{"formula": "MgHgP2O7", "sg": "P-1", "xc": "r2SCAN", "electrons per atom (filled shells, Hg 5d)": 9.9, "band centre from the valence band top (filled shells, Hg 5d) [eV]": -4.68, "electrons per atom (filled shells, P 3p)": 1.1, "band centre from the valence band top (filled shells, P 3p) [eV]": -5.65, "electrons per atom (filled shells, O 2p)": 5.1, "band centre from the valence band top (filled shells, O 2p) [eV]": -3.23}
{"formula": "monoclinic Ag4SF2", "sg": "P2/m", "xc": "r2SCAN", "energy of formation [eV per atom]": -0.7}
{"formula": "monoclinic Rb2LiLa(BO3)2", "sg": "P2_1/c", "xc": "r2SCAN shifted to the HSE06 gap", "refractive index at 589 nm (at 18° from c)": 1.66, "refractive index at 589 nm (along b)": 1.67, "refractive index at 589 nm (at 17° from a)": 1.68}
{"formula": "tetragonal RbFeF4 (rubidium iron tetrafluoride)", "sg": "P4/mbm", "xc": "r2SCAN+U", "largest spin moment within a sphere [μB]": 4.03, "best other order less best altermagnet [meV per magnetic atom]": -1.0}
{"formula": "monoclinic Rb2NpI4Cl2", "sg": "C2/m", "xc": "r2SCAN+U", "energy above hull [meV/atom]": 42, "density [g/cm³]": 4.43}
{"formula": "tetragonal RhPd6Pt", "sg": "P4/mmm", "xc": "r2SCAN", "elastic constant (C11) [GPa]": 253, "elastic constant (C12) [GPa]": 174, "elastic constant (C13) [GPa]": 169, "elastic constant (C33) [GPa]": 252, "elastic constant (C44) [GPa]": 94.7, "elastic constant (C66) [GPa]": 102}
{"formula": "orthorhombic MoRhIr2", "sg": "Ama2", "xc": "r2SCAN", "absorption of a small sphere in water (400 to 700 nm) [μm²/μm³]": 5.7, "absorption of a small sphere in water (700 to 1350 nm) [μm²/μm³]": 3.0}
{"formula": "triclinic C18H20MnN4O6S2", "sg": "P-1", "xc": "r2SCAN+rVV10", "mean Bader basin volume (N) [Å³]": 14.8, "mean Bader basin volume (H) [Å³]": 5.1, "mean Bader basin volume (Mn) [Å³]": 9.7, "mean Bader basin volume (C) [Å³]": 9.2, "mean Bader basin volume (O) [Å³]": 16.9, "mean Bader basin volume (S) [Å³]": 31.8}
{"formula": "orthorhombic LaY2S4", "sg": "Cmcm", "xc": "r2SCAN", "bulk modulus [GPa]": 78}
{"formula": "tetragonal Tl2MnCl2F2", "sg": "I4/mmm", "xc": "r2SCAN+U+rVV10", "energy of formation [eV per atom]": -1.9}
{"formula": "hexagonal LaPt3Au2", "sg": "P6/mmm", "xc": "r2SCAN", "absorption of a small sphere in water (400 to 700 nm) [μm²/μm³]": 17, "absorption of a small sphere in water (700 to 1350 nm) [μm²/μm³]": 4.3}
{"formula": "TaRuIrZn", "sg": "F-43m", "xc": "r2SCAN", "interband ε2 (3 eV)": 25, "interband ε2 (5 eV)": 12}